First-principles data

NaAlSe$_2$ (P$\bar{3}$m1) by SevenNet-0+D3(BJ) (machine-learned potential) → B$_0$ 55 GPa
Fe$_2$Sn (P$\bar{3}$m1) by PET-OMat-S (machine-learned potential) → B$_0$ 91 GPa